[HSE06 hybrid DFT] O2Rb2S2U [C2/m, No. 12]: calculated band gap = 2.71 eV
[HSE06 hybrid DFT] C14H7NaO8 [P-1, No. 2]: calculated band gap = 2.71 eV
[HSE06 hybrid DFT] LuO2Sc [R-3m, No. 166]: calculated band gap = 0.00 eV
[HSE06 hybrid DFT] CeHo3S6 [P21/m, No. 11] (remark: 4f levels left out): calculated band gap = 1.77 eV
[r2SCAN meta-GGA] B12Th [Fm-3m, No. 225]: calculated band gap = 0.00 eV
[r2SCAN meta-GGA] Ca3Ge7Ni2 [Cmmm, No. 65]: calculated band gap = 0.00 eV
[HSE06 hybrid DFT] H4HgP2 [Cc, No. 9]: calculated band gap = 3.29 eV
[HSE06 hybrid DFT] Ba2Mn2NP2 [C2/m, No. 12]: calculated band gap = 0.00 eV
[HSE06 hybrid DFT] AgAsBa [P-6m2, No. 187]: calculated band gap = 0.33 eV
[HSE06 hybrid DFT] HgAl2Br8 [C2/m]: calculated band gap = 3.18 eV
[GW (G0W0@r2SCAN)] sphalerite-type CdSe: calculated band gap = 1.73 eV; vs observed: band gap = 1.67 eV (zincblende)
[HSE06 hybrid DFT] Cl2La2Sn [P-3m1, No. 164]: calculated band gap = 0.67 eV
[r2SCAN+rVV10] Cu2At3 [Imm2]: calculated band gap = 0.00 eV
[HSE06 hybrid DFT] Ba2GeTe4 [Ama2]: calculated band gap = 1.32 eV
[r2SCAN+U] NiTcF6 [R-3]: calculated band gap = 2.65 eV
[HSE06 hybrid DFT] Ni3PdSb4Sr2 [P-4m2, No. 115]: calculated band gap = 0.00 eV
[r2SCAN meta-GGA] triclinic BO3Sm (remark: 4f levels left out): calculated band gap = 5.81 eV
[HSE06 hybrid DFT] Co2HgS4 [Fd-3m, No. 227]: calculated band gap = 1.41 eV
[HSE06 hybrid DFT] C28H32CdO9 [C2, No. 5]: calculated band gap = 3.74 eV
[HSE06 hybrid DFT] F6Na2Sb [P42/mnm, No. 136]: calculated band gap = 1.40 eV
[HSE06 hybrid DFT] Li3TbBi2 [P-3m1] (remark: 4f levels left out): calculated band gap = 0.00 eV
[HSE06 hybrid DFT] Cl3FeTl [C2/c, No. 15]: calculated band gap = 3.55 eV
[HSE06 hybrid DFT] C8H24N7Ta [C2/m]: calculated band gap = 3.08 eV
[r2SCAN meta-GGA] AuGaNb2 [P4/mmm, No. 123]: calculated band gap = 0.00 eV